Simulation summary

- GdIr3B2 (P6/mmm): r2SCAN (remark: the magnetic order is undecided) size of the spin polarisation at Fermi level 14 %, lead of parallel spins over the best other order 2 meV per magnetic atom
- CaFeO3 (Pnma): r2SCAN (remark: the magnetic order is undecided) size of the spin polarisation at Fermi level 2 %
- Mn₆AlGe (P4/mmm): r2SCAN size of the spin polarisation at Fermi level 45 %